LAK on r2SCAN geometries predicts that a Ga atom (bonded to 4 O at 1.80 to 1.90 Å) (the lower in coupling of 2 such) in gallium zinc oxide (amorphous, 2 Ga per 1 Zn) (defect-free, quenched sample 6) (remark: such values missed their lab check; a learned potential made the glass) has a ⁷¹Ga quadrupolar coupling constant C_Q of -23.8 MHz.